Simulation summary

## IrPtAl2 (space group P4/mmm, no. 123), (110) facet, t_film = 6.1 Å
DFT-PBE results
density of states within about 0.2 eV of the Fermi energy: 0.604 states/eV per atom

## tin dioxide (space group P3221, no. 154), (0001) facet, t_film = 6.4 Å
DFT-r2SCAN results
electron affinity χ: 6.55 eV
experiment: SnO2 (P42/mnm): electron affinity = 4.8 eV

## SnPb3TeSSe2, isolated sheet
DFT-PBE results
Γ-point frequency of the computational cell's topmost phonon branch: 233.8 cm⁻¹
enthalpy of mixing from the two-dimensional end members SnPb3S2Se2 and SnPb3Te2Se2 of the same structure type: -5.255 meV per atom

## Al3InGa2P2Sb4 (space group C2, no. 5)
DFT (LDA) results
enthalpy of formation: -0.24 eV per atom

## Sc2InN3 (space group Immm), (001) surface, 9.6 Å film
DFT-PBEsol results
nearest-neighbor distance averaged over all atoms: 2.140 angstrom
film thickness measured between the outermost atomic centers: 8.053 angstrom
shortest interatomic distance: 2.110 angstrom

## HfSnS2Se2 (space group C2, no. 5)
HSE06@PBE results
theoretical maximum gap around the Fermi energy: 2.005 eV
theoretical HOMO-LUMO gap: 2.005 eV

## SrCuP (space group P63/mmc, no. 194), neutral copper-on-phosphorus antisite, 24-atom cell, chemical potentials of the pure elements
DFT-PBE results
remark: doubtful: it includes the strain energy of another functional's geometry
E_f: 3.19 eV

## cubic diamond (carbon), (111) facet, slab thickness 18.5 Å, H-passivated
AM05 results
ionisation energy: 3.30 eV

## SnGeSe2 (space group Pmc21, no. 26), isolated sheet, 1 ML
rev-vdW-DF2 results
remark: doubtful
electron affinity χ: 3.85 eV

## PdPtSTe (space group R3m, no. 160), phosphorus substitutional on sulfur, 1-in-7 replacement
r²SCAN+D3(BJ) results
density of states within about 0.4 eV of the Fermi energy: 0.439 states/eV per atom

## CaCdF4 (space group Pmmn, no. 59), (100) facet, t_film = 7.8 Å
PBE+D3 results
electron affinity χ: 3.26 eV

## L10 CoPt (space group P4/mmm), neutral Pt vacancy, 32-atom cell
DFT (LDA) results
density of states within about 0.4 eV of the Fermi energy: 1.365 states/eV per atom
spin polarization ratio near the Fermi energy: -47.49 %
total magnetic moment per cell: 33.59 μB
maximum local spin moment: 1.773 μB